- Sr3Au2Pb4 (C2/m): PBEsol mean distance from Pb to its 3 nearest neighbours 2.944 Å
- Sn5PbO8 (P-1): r2SCAN+rVV10 mean distance from Pb to its 3 nearest neighbours 2.174 Å